{"formula": "(1 1 0) PaCl₄ surface", "sg": "I4₁/amd, no. 141", "case": "11.7 Å slab", "xc": "HISS", "largest on-site spin moment [μ_B]": 0.916}
{"formula": "CuSiO₃", "sg": "Pmma, no. 51", "xc": "GGA-PBEsol", "remark": "not the ground state", "largest on-site spin moment [μ_B]": 0.686}